Calculated properties

An O atom (bonded to 1 In and 3 Zn; 2.69 Å from the defect) at an O vacancy (charge +2; the missing O was bonded to 1 Ga and 2 Zn; nearest metals Zn at 2.1 Å, Zn at 3.1 Å, Zn at 3.3 Å, Zn at 3.4 Å and In at 3.4 Å) in low-density amorphous InGaZnO4 (5.24 g/cm³) was studied in r2SCAN (remark: not checked against measurements; a learned potential made the glass; includes a lasting rearrangement of the glass; without the cell's charged background, about 0.2 eV higher per unit of positive charge; with the core hole its sign may differ), where its initial-state O 1s core-level shift (CLS) from the mean O binding energy in the defect-free film equals 0.59 eV and its initial-state O 1s core-level shift (CLS) from the same atom's binding energy in the pristine structure equals 0.43 eV.